First-principles data

HISS predicts that an O vacancy near the interface of amorphous Al2O3 on ZnO(11-20) (4.2 Å into the amorphous Al2O3 from interface 2, at a site bonded to 3 Al) (remark: one site in one model; a metastable level in HSE06; the same calculation in HSE06 missed its lab check) has a transition level above valence band of ZnO (+1/0) of 3.28 eV.